Computed values

When the reaction H2* → 2 H* on Ni/Si-terminated NiSi(111) precovered with 1.9 (EtCp) per nm² (surface cell area 1.54 nm²) is calculated with rev-vdW-DF2 (remark: this method missed its lab check on clean surfaces' barriers), the activation barrier from the adsorbed reactant is 0.29 eV and the reverse activation barrier from the separately adsorbed products is 1.39 eV.
When the S-Be pair (SC–BeC) in C (space group #227) (defect charge of 0) is calculated with r2SCAN meta-GGA (remark: such values missed their lab check; one k-point can split like atoms by about 0.3 eV), the initial-state C 1s binding-energy shift from the perfect crystal (mean over 3 atoms 2.0 Å from the defect's centre) is -2.20 eV, the initial-state C 1s binding-energy shift from the perfect crystal (mean over 3 atoms 2.2 Å from the defect's centre) is 0.92 eV, the initial-state C 1s binding-energy shift from the perfect crystal (mean over 5 atoms 2.7 Å from the defect's centre) is 0.38 eV, the initial-state C 1s binding-energy shift from the perfect crystal (mean over 3 atoms 3.1 Å from the defect's centre) is -0.36 eV and the initial-state C 1s binding-energy shift from the perfect crystal (mean over 2 atoms 3.4 Å from the defect's centre) is 0.51 eV.
When a Ga atom (neighbours O at 1.78, 1.90 and 1.97 Å; H at 1.54 Å; nearest metal Ga at 2.94 Å; 1.54 Å from the defect) at an O vacancy with one H 4.3 Å away (charge +1; as H on metal; the missing O was bonded to 1 In and 2 Ga; the metals nearest to the vacant site are Ga at 1.9 Å, In at 2.0 Å, Ga at 2.3 Å, In at 2.9 Å and Ga at 3.5 Å) in amorphous In-Ga oxide (In:Ga = 1:2) is calculated with LAK on r²SCAN geometries (remark: such values missed their lab check; a learned potential made the glass), the quadrupole coupling C_Q of ⁷¹Ga is -31.3 MHz and the field-gradient asymmetry η is 0.76.
When the reaction Co(iPr-dad)2* → Co(iPr-dad)* + iPr-dad* on Co/Si-terminated CoSi(100) precovered with 2.6 CH3 per nm² (1.56 nm² cell, iPr-dad: 1,4-diisopropyl-1,4-diazabutadiene) is calculated with harmonic transition-state theory on r²SCAN+rVV10//rev-vdW-DF2 (remark: the same calculation in rev-vdW-DF2 missed its lab check on clean surfaces' barriers; the energy of spin polarization is rev-vdW-DF2's; the program warned about an electronic state; no saddle, and the path may rise further; the slab's lower magnetic state isn't used; may be too fast, as any rise to the separated fragments isn't counted; may be off by tenths of an eV, from the treatment of spin), the log10 of the forward rate constant in s⁻¹ (200 °C) is -9.9, the log10 of the forward rate constant in s⁻¹ (300 °C) is -6.1 and the log10 of the forward rate constant in s⁻¹ (400 °C) is -3.4.